Simulation summary

monoclinic HfO$_{2}$ [P2$_{1}$/c], Mg-for-Hf substitution next to a missing O atom (Mg$_\text{Hf}$–v$_\text{O}$), charge -1, spin 1/2, on the O site with 3 Hf at a mean 2.08 Å, about C1 symmetry, nucleus: Hf with 6 O at 2.04 to 2.23 Å, 3.39 Å from the atom with the most spin
functional: PBEsol on HSE06 geometries
remark: hardly checked against measurements for such a metal; the orbital term is left out, and may be large; the isotropic part lacks core polarization
¹⁷⁷Hf Fermi contact hyperfine interaction: 131 MHz
¹⁷⁷Hf anisotropic hyperfine parameter b (A∥ = a + 2b): 10.8 MHz